Br4 Cs2 Sr1 (Cmce)
functional: r2SCAN+rVV10
mean Bader basin volume (Cs): 41.3 Å³
mean Bader basin volume (Sr): 18.6 Å³
mean Bader basin volume (Br): 45.5 Å³

Cu1 Ni6 V1 (P-6m2)
functional: DFT (r2SCAN)
mean Bader basin volume (V): 9.2 Å³
mean Bader basin volume (Ni): 11.1 Å³
mean Bader basin volume (Cu): 10.3 Å³

PaICl (C2/m)
functional: r2SCAN+rVV10
mean Bader basin volume (Pa): 24.3 Å³
mean Bader basin volume (I): 38.1 Å³
mean Bader basin volume (Cl): 25.3 Å³

Ag1 Cu2 In3 La3 (P-62m)
functional: DFT (r2SCAN)
mean Bader basin volume (La): 24.2 Å³
mean Bader basin volume (Cu): 22.2 Å³
mean Bader basin volume (Ag): 23.0 Å³
mean Bader basin volume (In): 26.4 Å³

Ni1 O6 Pb1 U1 (P312)
functional: r2SCAN+U
mean Bader basin volume (Pb): 14.1 Å³
mean Bader basin volume (Ni): 8.8 Å³
mean Bader basin volume (U): 13.9 Å³
mean Bader basin volume (O): 13.1 Å³

Cr2 Fe3 O24 P6 Sn1 (P1)
functional: r2SCAN+U
mean Bader basin volume (Fe): 7.6 Å³
mean Bader basin volume (Cr): 10.2 Å³
mean Bader basin volume (Sn): 9.5 Å³
mean Bader basin volume (P): 2.8 Å³
mean Bader basin volume (O): 15.1 Å³

Au1 C1 Nb2 (R-3m)
functional: DFT (r2SCAN)
mean Bader basin volume (Nb): 13.0 Å³
mean Bader basin volume (Au): 22.9 Å³
mean Bader basin volume (C): 11.2 Å³

Cs3W2Cl9 (P63/mmc)
functional: r2SCAN+U+rVV10
mean Bader basin volume (Cs): 35.8 Å³
mean Bader basin volume (W): 14.5 Å³
mean Bader basin volume (Cl): 29.8 Å³

Ba1 Bi1 F1 S2 (P4/nmm)
functional: r2SCAN+rVV10
mean Bader basin volume (Ba): 23.6 Å³
mean Bader basin volume (Bi): 24.0 Å³
mean Bader basin volume (S): 30.3 Å³
mean Bader basin volume (F): 14.0 Å³

WMoRhPt (Pmmm)
functional: DFT (r2SCAN)
mean Bader basin volume (W): 13.9 Å³
mean Bader basin volume (Mo): 13.1 Å³
mean Bader basin volume (Rh): 14.9 Å³
mean Bader basin volume (Pt): 17.4 Å³

Be2 K2 O5 Rb4 (C2/m)
functional: DFT (r2SCAN)
mean Bader basin volume (Rb): 25.4 Å³
mean Bader basin volume (K): 19.0 Å³
mean Bader basin volume (Be): 1.8 Å³
mean Bader basin volume (O): 19.4 Å³

Bi1 Br6 Cu1 Rb1 (P1)
functional: r2SCAN+U+rVV10
mean Bader basin volume (Rb): 29.6 Å³
mean Bader basin volume (Bi): 22.3 Å³
mean Bader basin volume (Cu): 12.9 Å³
mean Bader basin volume (Br): 39.7 Å³

Ag2 Fr1 Rb1 Te2 (P-3m1)
functional: r2SCAN+rVV10
mean Bader basin volume (Fr): 43.5 Å³
mean Bader basin volume (Rb): 28.1 Å³
mean Bader basin volume (Ag): 27.7 Å³
mean Bader basin volume (Te): 43.3 Å³

C3 Co3 V4 Zr2 (C2/c)
functional: DFT (r2SCAN)
mean Bader basin volume (Zr): 12.9 Å³
mean Bader basin volume (V): 9.3 Å³
mean Bader basin volume (Co): 15.9 Å³
mean Bader basin volume (C): 11.2 Å³

Y2Te3 (diyttrium tritelluride) (C2/c)
functional: r2SCAN+rVV10
mean Bader basin volume (Y): 16.3 Å³
mean Bader basin volume (Te): 46.7 Å³

Ca2 F1 Sr1 (Fd-3m)
functional: r2SCAN+rVV10
mean Bader basin volume (Sr): 32.5 Å³
mean Bader basin volume (Ca): 48.6 Å³
mean Bader basin volume (F): 15.8 Å³